DFT results

[PET-OMat-S (machine-learned potential)] Mo3Re5 (P4/mmm): C44 = 112.0 GPa, Hill-averaged Poisson ratio = 0.357, longitudinal wave velocity of the polycrystalline aggregate = 5.104 km s⁻¹, polycrystalline shear wave velocity = 2.404 km s⁻¹, ΘD (elastic) = 323.9 K
[PET-OMat-S (machine-learned potential)] La2FeIr4Sn3 (P-4m2), lattice parameters set to La2FeIr4Ge3 values: C44 = 41.91 GPa, Hill-averaged Poisson ratio = 0.412, longitudinal wave velocity of the polycrystalline aggregate = 4.605 km s⁻¹, polycrystalline shear wave velocity = 1.784 km s⁻¹, ΘD (elastic) = 226.8 K
[DFT (r2SCAN)] LuCl3 (P63/m) (remark: doubtful: the cell is unstable against strain in DFT): C44 = 20.05 GPa, Hill-averaged Poisson ratio = 0.270
[SevenNet-0 (machine-learned potential)] La4Ni6Au2SiGe7 (I-42m): C44 = 33.82 GPa, Hill-averaged Poisson ratio = 0.379, longitudinal wave velocity of the polycrystalline aggregate = 4.192 km s⁻¹, polycrystalline shear wave velocity = 1.849 km s⁻¹, ΘD (elastic) = 236.7 K
[PET-MAD-S 1.6 (machine-learned potential)] Mg3Y3AuSi2 (P-62m): C44 = 65.31 GPa, Hill-averaged Poisson ratio = 0.211, longitudinal wave velocity of the polycrystalline aggregate = 5.190 km s⁻¹, polycrystalline shear wave velocity = 3.142 km s⁻¹, ΘD (elastic) = 370.6 K
[MACE-MPA-0 (machine-learned potential)] Hf5RhCo4 (P4/mmm): C44 = 51.25 GPa, Hill-averaged Poisson ratio = 0.357, longitudinal wave velocity of the polycrystalline aggregate = 4.055 km s⁻¹, polycrystalline shear wave velocity = 1.911 km s⁻¹, ΘD (elastic) = 254.2 K
[PET-MAD-S 1.6 (machine-learned potential)] BaSrIn2Sb2 (P-3m1): C44 = 26.17 GPa, Hill-averaged Poisson ratio = 0.304, longitudinal wave velocity of the polycrystalline aggregate = 3.264 km s⁻¹, polycrystalline shear wave velocity = 1.731 km s⁻¹, ΘD (elastic) = 176.5 K
[SevenNet-l3i5+D3(BJ) (machine-learned potential)] AlSiO3 (P-31m): C44 = 40.18 GPa, Hill-averaged Poisson ratio = 0.248, longitudinal wave velocity of the polycrystalline aggregate = 8.198 km s⁻¹, polycrystalline shear wave velocity = 4.744 km s⁻¹, ΘD (elastic) = 704.7 K
[SevenNet-l3i5 (machine-learned potential)] TlGaF6 (R-3): C44 = 38.68 GPa, Hill-averaged Poisson ratio = 0.163, longitudinal wave velocity of the polycrystalline aggregate = 3.293 km s⁻¹, polycrystalline shear wave velocity = 2.089 km s⁻¹, ΘD (elastic) = 278.8 K
[PET-MAD-S 1.6 (machine-learned potential)] Mg3Y3RhAgZn (P-6): C44 = 40.16 GPa, Hill-averaged Poisson ratio = 0.313, longitudinal wave velocity of the polycrystalline aggregate = 4.286 km s⁻¹, polycrystalline shear wave velocity = 2.236 km s⁻¹, ΘD (elastic) = 263.8 K
[MACE-MPA-0 (machine-learned potential)] KAgMnCl6 (P312): C44 = 4.44 GPa, Hill-averaged Poisson ratio = 0.318, longitudinal wave velocity of the polycrystalline aggregate = 2.607 km s⁻¹, polycrystalline shear wave velocity = 1.345 km s⁻¹, ΘD (elastic) = 144.3 K
[MACE-MPA-0 (machine-learned potential)] NbMnGaC (P-6m2): C44 = 103.3 GPa, Hill-averaged Poisson ratio = 0.283, longitudinal wave velocity of the polycrystalline aggregate = 6.311 km s⁻¹, polycrystalline shear wave velocity = 3.471 km s⁻¹, ΘD (elastic) = 494.8 K